DFT results

Q: What does r2SCAN+D3(BJ) give for SbS2 (space group C2/m, monoclinic) (initialized in the C2 phase)?
A: The shortest distance between antimony and a neighbouring atom is 2.464 Å.